Simulation summary

Zn2SeTe (space group R3m) (+1.5% biaxial strain in the (0001) plane, other dimensions held) was studied in PET-OMat-S (machine-learned potential), where its lowest optical phonon frequency at Γ (imaginary shown as negative) equals 43.49 cm^-1.

the lead zirconium oxide PbZrO3 (space group Amm2) was studied in PBEsol, where its lowest optical phonon frequency at Γ (imaginary shown as negative) equals -72.07 cm^-1.